## CaWF5 (calcium tungsten fluoride) (C2/c, monoclinic)
HSE06 hybrid DFT results
highest W on-site moment magnitude within atom-centered spheres: 1.45 Bohr magnetons